Calculated properties

[r2SCAN+rVV10] Ca4S3Cl2 (C2/m): shortest Ca–S bond length = 2.73 Å, shortest Ca–Cl bond length = 2.80 Å